crystal, space group, system, method, result
NbSiAs, #129, -, DFT-r2SCAN, density of states within about 0.2 eV of the Fermi energy 0.190 states/eV per atom
Li4H4SeSO10, #1, -, mBJ, calculated bandgap energy 6.93 eV
(110)-oriented B1 tantalum monocarbide surface, -, d_slab = 9.5 Å, DFT-PBE, density of states within about 0.2 eV of the Fermi energy 0.379 states/eV per atom
(11-20)-oriented ordered Sn0.25Si0.75 surface, #160, H-terminated 4.1 Å slab, HSE06@PBE, calculated bandgap energy 2.69 eV